Sr2InAs2 [Cmc21] by r2SCAN+rVV10 -> N_4d(EF) of Sr in states/(eV·Sr atom) 0.16, N_5s(EF) of In in states/(eV·In atom) 0.19, N_5p(EF) of In in states/(eV·In atom) 0.20, N_4s(EF) of As in states/(eV·As atom) 0.023, N_4p(EF) of As in states/(eV·As atom) 0.20
hexagonal Ti4GaSiC2 [P-6m2] by DFT-r2SCAN -> N_3d(EF) of Ti in states/(eV·Ti atom) 0.55, N_4s(EF) of Ga in states/(eV·Ga atom) 0.020, N_4p(EF) of Ga in states/(eV·Ga atom) 0.15, N_3p(EF) of Si in states/(eV·Si atom) 0.12, N_2p(EF) of C in states/(eV·C atom) 0.026
CePtAl2 [Cmcm] by DFT-r2SCAN -> N_5d(EF) of Ce in states/(eV·Ce atom) 0.62, N_4f(EF) of Ce in states/(eV·Ce atom) 0.87, N_5d(EF) of Pt in states/(eV·Pt atom) 0.12, N_3p(EF) of Al in states/(eV·Al atom) 0.29
monoclinic VNiPt3 [C2/c] by DFT-r2SCAN -> N_3d(EF) of V in states/(eV·V atom) 1.44, N_3d(EF) of Ni in states/(eV·Ni atom) 1.49, N_5d(EF) of Pt in states/(eV·Pt atom) 0.62